Computed values

HSEsol run on monoclinic BaF5NW (P21) finished: formation energy = -2.79 eV per atom
r²SCAN+U run on Na2NiO2 (I4/mmm) finished: formation energy = -1.30 eV per atom